Computed values

Sc$_2$AgSe in No. 194, elements: metals by r2SCAN => ΔE for the lowest-energy site swap of two unlike atoms 2.65 eV
SrZn$_5$ in No. 62 by r2SCAN (remark: another defect is cheaper) => ΔE for the lowest-energy site swap of two unlike atoms 3.37 eV
CaGaN in No. 129, elements: metals by r2SCAN => ΔE for the lowest-energy site swap of two unlike atoms 2.94 eV
Mn$_3$InC in No. 221 by r2SCAN => ΔE for the lowest-energy site swap of two unlike atoms 2.31 eV
CsZn4P3 in P4/mmm by r2SCAN (remark: another defect is cheaper) => ΔE for the lowest-energy site swap of two unlike atoms 4.46 eV
Ni$_2$VTe$_3$ in No. 11 by r2SCAN+rVV10 => ΔE for the lowest-energy site swap of two unlike atoms 1.01 eV
half-Heusler YNiBi by r2SCAN+rVV10 (remark: another defect is cheaper) => ΔE for the lowest-energy site swap of two unlike atoms 6.13 eV
CuScS2 in P3m1 by r2SCAN => ΔE for the lowest-energy site swap of two unlike atoms 1.76 eV
YNiSi in No. 62 by r2SCAN => ΔE for the lowest-energy site swap of two unlike atoms 1.53 eV
ScAsS in Pnma, elements: metals by r2SCAN => ΔE for the lowest-energy site swap of two unlike atoms 3.13 eV
cubic gallium arsenide, elements: metals by r2SCAN+rVV10 => ΔE for the lowest-energy site swap of two unlike atoms 2.66 eV
manganese aluminate spinel by r2SCAN+U => ΔE for the lowest-energy site swap of two unlike atoms 0.62 eV
BaBi$_2$S$_4$ in No. 174 by r2SCAN+rVV10 => ΔE for the lowest-energy site swap of two unlike atoms 0.81 eV
Sb$_2$AsS$_2$ in No. 12 by r2SCAN+rVV10 => ΔE for the lowest-energy site swap of two unlike atoms 0.29 eV
CuGa$_2$AsSe$_2$ in No. 119 by r2SCAN => ΔE for the lowest-energy site swap of two unlike atoms 0.64 eV
K2AuAsS4 in P21/m by r2SCAN+rVV10 (remark: another defect is cheaper) => ΔE for the lowest-energy site swap of two unlike atoms 1.52 eV
MgSnSb$_2$ in No. 122 by r2SCAN => ΔE for the lowest-energy site swap of two unlike atoms 0.66 eV
LuFe$_2$Si$_2$ in No. 139 by r2SCAN => ΔE for the lowest-energy site swap of two unlike atoms 2.41 eV
Ta$_5$Ge in No. 65 by r2SCAN => ΔE for the lowest-energy site swap of two unlike atoms 0.68 eV
Al$_2$Te$_2$Se in No. 44 by r2SCAN => ΔE for the lowest-energy site swap of two unlike atoms 4.62 eV
FeB-type titanium monosilicide by r2SCAN => ΔE for the lowest-energy site swap of two unlike atoms 4.79 eV
In$_2$ZrSe$_3$ in No. 11 by r2SCAN+rVV10 => ΔE for the lowest-energy site swap of two unlike atoms 1.89 eV
Cs$_2$Ag$_2$TiS$_4$ in No. 132 by r2SCAN => ΔE for the lowest-energy site swap of two unlike atoms 2.10 eV
Li5TiP3 in P21/c, elements: metals by HSE06 => ΔE for the lowest-energy site swap of two unlike atoms 0.28 eV